{"formula": "α-GdC₂", "xc": "optB88-vdW", "formation energy [eV per atom]": -0.33, "measured": "formation enthalpy = -25 kcal/mol (298 K)"}
{"formula": "α-MoMnO₄", "xc": "rVV10", "formation energy [eV per atom]": -1.99, "measured": "formation enthalpy = -284.8 kcal/mol (298 K, solution calorimetry)"}